{"compound": "RuW", "space_group": "#123", "method": "r2SCAN meta-GGA", "volume per atom [Å^3/atom]": 15}
{"compound": "B₂C₂Pr(001) slab", "space_group": "#127", "method": "r2SCAN meta-GGA", "electron work function [eV]": 2.6}
{"compound": "AsCdP", "space_group": "#24", "method": "HSE06 hybrid DFT", "computed direct band gap [eV]": 1.76, "D_calc [g/cm3]": 5.05, "energy above the lowest-energy combination of other phases [meV/atom]": 37}
{"compound": "palladium dibromide (PdBr₂)", "space_group": "#58", "system": "temperature: 600, carriers: electrons, doping: 19", "method": "AMSET, without screening, in r²SCAN with spin-orbit coupling", "AMSET thermopower at n = 10¹⁹ cm⁻³ and T = 600 K [μV K⁻¹]": -634}